Simulation summary

HSE06 run on CaPb4Se3S2 in Cm (remark: doubtful: it includes the strain energy of another functional's geometry) finished: mixing energy relative to CaPb4S5 and CaPb4Se5 in the I4/m structure = 6.014 meV per atom